Computed values

formula & space group & theory & total magnetic moment per atom [μB per atom] \\
\hline
Rb2Ag2HfSe4 & C222 & r2SCAN+rVV10 & 0.00 \\